formula & symmetry & case & functional & remark & result \\
\hline
SiC (silicon carbide) & F-43m, No. 216 & H interstitial at the C-core Lomer dislocation, Burgers vector 1/2⟨110⟩, line along ⟨110⟩, glide plane (001), core structure: 5/7 ring, one defect per 12.3 Å of line & r2SCAN & the crystal between the cell's cores is strongly sheared & distance from H to its nearest atom (at the core, charge +1) 1.11 Å; Löwdin charge of H (at the core, charge +1) 0.11 e; distance of its best site from the core's centre (charge +1) 3.1 Å; excess Voronoi volume of its best site in the clean core (charge +1) 2.1 % \\
Mo & Im-3m & interstitial H at the 1/2⟨111⟩ edge dislocation, Burgers vector 1/2⟨111⟩, line along ⟨112⟩, glide plane (110), one defect per 7.7 Å of line & PBEsol & - & distance from H to its nearest atom (at the core) 1.98 Å; Löwdin charge of H (at the core) -0.14 e; distance of its best site from the core's centre 1.3 Å; excess Voronoi volume of its best site in the clean core 5.2 % \\
Ru & P63/mmc & interstitial H at the prismatic ⟨a⟩ edge dislocation, Burgers vector 1/3⟨11-20⟩, line along [0001], glide plane (1-100), one defect per 8.5 Å of line & PBEsol & - & distance from H to its nearest atom (at the core) 1.87 Å; Löwdin charge of H (at the core) -0.13 e; distance of its best site from the core's centre 2.5 Å; excess Voronoi volume of its best site in the clean core 10.7 % \\
Ge & Fd-3m & interstitial H at the perfect screw dislocation, Burgers vector 1/2⟨110⟩, line along ⟨110⟩, core structure: glide set, reconstructed with a double period, one defect per 16.1 Å of line & r2SCAN & - & distance from H to its nearest atom (at the core, charge 0) 1.77 Å; Löwdin charge of H (at the core, charge 0) -0.04 e; Hirshfeld moment of H (at the core, charge 0) 0.02 μB; distance of its best site from the core's centre (charge 0) 0.7 Å; excess Voronoi volume of its best site in the clean core (charge 0) 3.5 % \\